Computed values

Q: What does RPBE on r2SCAN+rVV10 geometries give for a ferroelectric Pca2_1 Hf₀.₅Zr₀.₅O₂(001) film sandwiched between O-terminated RuO₂(100) electrodes under short-circuit conditions (8 cation planes thick, ordered alloy, rutile RuO2 strained to fit the film, abrupt single-domain model, polarization counted from cubic fluorite) (remark: not checked against measurements; sensitive to spin; the film became distorted at an interface)?
A: The electric field across the film thickness (negative when opposing the polarisation) is -8.3 MV/cm.

Q: What does HSE06-D3(BJ)//r2SCAN+rVV10 give for the reaction C4H7O2* + H* → C3H8 + CO2* at a full inhibitor layer of butanoic acid (bound by nPrCOOH + OH* → C4H7O2* + H2O; 3.4 per nm²) on amorphous SiO2 with 4.1 OH per nm² (1.45 nm² cell) (remark: r2SCAN+rVV10 missed its lab check on layers' densities and losses; a higher saddle may lie on the way; one patch of a glass that a learned potential made; the slab has a lower form)?
A: The activation energy (E_act) is 3.82 eV.

Q: What does r2SCAN give for a Ga atom (bonded to 4 O; 3.72 Å from the defect) at an O vacancy holding two H (charge 0; as two H on metals; the missing O was bonded to 2 In, 1 Ga and 1 Zn; nearest metals In at 2.0 Å, Ga at 2.3 Å, In at 2.5 Å, Zn at 2.5 Å and Zn at 3.4 Å) in low-density a-InGaZnO₄ model with ρ = 4.75 g·cm⁻³ (remark: not checked against measurements; a learned potential made the glass; with the core hole its sign may differ)?
A: The initial-state Ga 1s core-level binding energy shift relative to the Ga average in the defect-free film is 0.26 eV and the defect-induced initial-state shift in the Ga 1s binding energy of the same atom is -0.15 eV.

Task: estimate the transition-state theory on HSE06-D3(BJ)//r2SCAN+rVV10 result for the reaction SiHCl3(g) + H* → SiHCl2* + HCl(g) (exchange with a surface group; the two bonds swap partners) at a surface Si atom that is rebonded to a step on H-terminated Si(001)-(2×1) stepped surface whose SB step edges are rebonded (4.73 nm² simulation cell) (remark: not checked against measurements).
Answer: base-10 logarithm of the per-site rate (s⁻¹, per free site) of barrier crossing from the gas at 1 Torr and 400 °C -8.5, base-10 logarithm of the per-site rate (s⁻¹, per free site) of barrier crossing from the gas at 1 Torr and 600 °C -5.9, base-10 logarithm of the per-site rate (s⁻¹, per free site) of barrier crossing from the gas at 1 Torr and 800 °C -4.3, base-10 logarithm of the per-site rate (s⁻¹, per free site) of barrier crossing from the gas at 1 Torr and 1000 °C -3.2, lg(k/s⁻¹), adsorbed state → TS, at 400 °C -0.6 and lg(k/s⁻¹), adsorbed state → TS, at 600 °C 2.5